crystal & space group & functional & net moment [μB per atom] \\
\hline
Zr4CoAg & P4/mmm & r²SCAN & 0.00 \\
La3Fe2P2N3 & I4/mmm & r²SCAN & 0.00 \\
La3GeSb & Cmcm & r2SCAN+rVV10 & 0.21 \\
Cr4Ni15Ga & P4/mmm & r²SCAN & 0.39 \\
CsU2(PO4)3 & P2_1/c & r2SCAN+U & 0.22 \\
ZnNiSnF6 & P312 & r2SCAN+U & 0.00 \\
Th9PaO20 & P-1 & r²SCAN & 0.03 \\
ZrCu & Pm-3m & r²SCAN & 0.39 \\
K4La3PuO8 & R-3m & r²SCAN & 0.31 \\
InCr2VO6 & R3 & r2SCAN+U & 0.00 \\
Pd7AgAu4 & P-1 & r²SCAN & 0.03 \\
PuO(CO3) & P6_3/mmc & r²SCAN & 0.00 \\